Calculated properties

| crystal | space group | case | method | remark | result |
|---|---|---|---|---|---|
| In₃Al₃PSb₅ | P3m1 | - | HSEsol | - | theoretical largest gap near EF 0.217 eV; theoretical energy gap between occupied and unoccupied states 0.217 eV |
| rock-salt CrN | Fm3̄m | Mg substitutional on Cr (Mg_{Cr}), 1 in 16 | r²SCAN | not the ground state | N(E) within ~0.4 eV of EF 0.485 states/eV per atom; near-EF spin polarization 87.72 %; maximum site-projected spin moment 2.856 Bohr magnetons |
| Hf₂Ti₃CN₄ | I4mm | P substitutional on N (P_{N}) (site 2 of 4), 1 in 20 | r²SCAN | doubtful | ΔE_sub 4.40 eV |
| Cr3Si | Pm-3n | - | rMS-RPBEl | - | N(E) within ~0.4 eV of EF 0.664 states/eV per atom |
| Ti₂Rh(110) slab | I4/mmm | 4.3 Å film | HSE06 | doubtful: it includes the strain energy of another functional's geometry | surface energy γ 2.28 J m-2 |
| GaI₂(100) slab | C2 | 16.5 Å film | HSE12s | - | ionisation energy 6.97 eV |
| MgYAuAg | - | film, in (110) orientation,, about 7 Å thick, with Hg for the outermost Ag | WC | - | N(E) within ~0.2 eV of EF 0.762 states/eV per atom |
| Nb₆CP₂ | C2/m | vanadium substitutional on Nb (14-fold site), 1 in 18 | r²SCAN | - | N(E) within ~0.4 eV of EF 0.453 states/eV per atom |
| Sc₄TiO₄Se₄(100) slab | C2/m | 13.1 Å film | vdW-DF-C09 | doubtful: it includes the strain energy of another functional's geometry | surface energy γ 1.08 J m-2 |
| Sc₁₄Hf₁₄Ir₁₉Pd₂ | P1 | far pair | SevenNet-0 (machine-learned potential) | doubtful: the cells may differ in a second way, such as a distortion that only some of them made, so their differences needn't come from the stated change | defect pairing energy (negative when pairing is favourable) -0.087 eV |
| La₂Ir₃CuP₄ | P4̄m2 | neutral La vacancy (V_{La}), 30-atom cell, from the pure elements | PET-OMAD-S (machine-learned potential) | - | formation energy 4.52 eV |
| ordered In₀.₅Al₀.₅Se(110) slab | P1̄ | 14.1 Å film | PBEsol | - | electron affinity 4.01 eV |
| VNi₃Se₄ | P4̄3m | neutral N interstitial (Nᵢ), 32-atom cell, from the pure elements | HSE06 | doubtful: it includes the strain energy of another functional's geometry | formation energy 0.02 eV |
| PdPS | Pbcn | sheet, 1 layer | r²SCAN+rVV10 | - | ionisation energy 5.98 eV |
| ZrAsS | C2/m | neutral N interstitial (Nᵢ), 30-atom cell | r²SCAN | - | maximum host-atom displacement 0.135 Å |
| InGa₂P₂Sb | Cm | neutral P vacancy (V_{P}) (next to 3 Ga and 1 In), 36-atom cell | r²SCAN | - | mean outward displacement of first-shell atoms from the defect site -0.133 Å; maximum host-atom displacement 0.822 Å |
| parkerite-type Rh₃Bi₂Se₂ | - | - | PBEsol | - | formation energy per atom -0.35 eV atom⁻¹ |
| Nb₂CuAl₃ | P6₃/mmc | - | revTPSS | doubtful: it includes the strain energy of another functional's geometry | formation energy per atom -0.43 eV atom⁻¹ |
| KGdS₂ | R3̄m | - | HSE06 | - | maximum site-projected spin moment 7.015 Bohr magnetons |
| Ti₄MoSi₃ | Cmmm | neutral H interstitial (Hᵢ), 32-atom cell, from the pure elements | optPBE-vdW | doubtful: it includes the strain energy of another functional's geometry | formation energy -0.20 eV |
| Ti₃TaGa₂C₂(112̄0) slab | P3m1 | 4.6 Å film | PBEsol | - | surface energy γ 2.71 J m-2 |
| Sc₅SeS₅ | C2/m | - | LDA | doubtful: it includes the strain energy of another functional's geometry | formation energy per atom -2.13 eV atom⁻¹ |
| YHfP₂ | R3̄m | - | PET-MAD-S 1.6 (machine-learned potential) | - | shear modulus (VRH average) 68.31 GPa; Hill-averaged Young's modulus 169.7 GPa; C11 195.7 GPa; C12 51.32 GPa; C13 80.70 GPa; C33 170.6 GPa |
| NbW₂CrN₂ | P4mm | - | SevenNet-0 (machine-learned potential) | - | cell volume per atom 11.7 Å^3/atom |